DFT results

[hybrid DFT (HSE06)] tetragonal LaRh2B2N (space group I4/mmm), neutral antisite boron on the rhodium sublattice, supercell of 30 atoms: density of states within about 0.4 eV of the Fermi energy = 0.192 states/eV per atom
[SevenNet-0 (machine-learned potential)] orthorhombic Ti9Sc2Al25 (space group Immm), intermediate pair: pair association energy (negative favors association) = -0.108 eV
[hybrid DFT (HSE06)] tetragonal La5GaSe4 (space group I4/m), bromine at the selenium position, 1/12 substitution: density of states within about 0.4 eV of the Fermi energy = 0.374 states/eV per atom
[MVS] hexagonal ZrTa2(10-10) (space group P6_3/mmc), 4.8 Å thin film: density of states within about 0.2 eV of the Fermi energy = 1.137 states/eV per atom
[hybrid DFT (HSE06)] M'-GdTaO4, lutetium at the gadolinium position, 1/4 substitution: theoretical largest spacing between adjacent energy levels near the Fermi level = 5.857 eV, theoretical occupied-unoccupied gap = 5.857 eV, total spin moment ms of the cell = 21 μB, max. atomic spin moment ms = 6.937 μB
[DFT-LDA] trigonal AgCu2(11-20) (space group P-3m1), 5.4 Å thin film: specific surface energy = 1.91 J/m2
[DFT (PBEsol)] monoclinic NbW3Mo6(010) (space group P2_1/m), 6.7 Å thin film: work function Φ = 4.80 eV
[SOGGA11] URh2Ge2 (space group Cmme) (remark: not the ground state): density of states within about 0.4 eV of the Fermi energy = 1.623 states/eV per atom, electron spin polarization in an energy window around EF = 58.77 %, max. atomic spin moment ms = 1.736 μB
[hybrid DFT (HSE06)] Zr5TiN6 (space group P-3m1), neutral N interstitial, 36-atom cell: density of states within about 0.4 eV of the Fermi energy = 0.263 states/eV per atom
[PET-OMat-S (machine-learned potential)] tetragonal CoPt3 (space group P4/mmm): lowest zone-centre optic mode frequency (negative when imaginary) = 77.57 cm-1
[DFT-LDA] trigonal RuIr2Co2(10-10) (space group P-3m1), 6.9 Å thin film: net spin moment = 0.66 μB per atom
[DFT (PBEsol)] monoclinic La2PdIn2(110) (space group C2/m), 11.2 Å thin film: specific surface energy = 0.98 J/m2
[hybrid DFT (HSE06)] monoclinic Si(010) (space group P2_1/m), film thickness: 7.7 Å, termination: H: theoretical smallest valence-to-conduction band gap at the same k-point = 2.782 eV, γ (relative to bulk and molecular H2) = 0.064 J/m2; vs measured: bulk Si (phase not stated): smallest direct gap = 3.4 eV (4.2 K, at Γ point)
[DFT (r2SCAN)] hexagonal Pt2Si3 (space group P6_3/mmc), rhodium at the platinum position, with 25% rhodium: a-axis length = 3.864 Å, cell parameter along the c axis = 12.09 Å, average nearest-neighbor distance at the 8-coordinate dopant site = 2.495 Å, lattice volume change on a per-atom basis = -1.643 %
[DFT-LDA] M-type LuTaO4 (space group C2/c), tellurium at the tantalum position, 1/4 substitution: theoretical occupied-unoccupied gap = 0.078 eV
[DFT-LDA] Y3Zn2Ga, (110)-oriented slab, thickness ~8 Å, Sn replacing the outermost Ga atoms: density of states within about 0.2 eV of the Fermi energy = 0.812 states/eV per atom